Simulation summary

We ran DD-PBE0 on HSE06 geometries on a missing Si atom adjacent to a P atom occupying a Si lattice site in 4H-silicon carbide (P63mc, no. 186) (4H polytype, charge -1, spin 1, on the hexagonal site of Si and the quasi-cubic site of Si, about Cs symmetry, nucleus: Si with 4 C at 1.83 to 1.90 Å, 1.83 Å from the atom with the most spin, mean of 2 alike) and found that its local spin population from Voronoi analysis is 0.007 electrons. When B on Si's site next to Pt on Si's site in diamond cubic Si (Fd-3m) (charge 0, spin 1/2, about C3v symmetry, nucleus: Pt with 1 B at 2.16 Å and 3 Si at 2.38 Å, part of the defect, 2.16 Å from the atom with the most spin) is calculated with PBEsol on HSE06 geometries, the local spin population from Voronoi analysis is 0.112 electrons.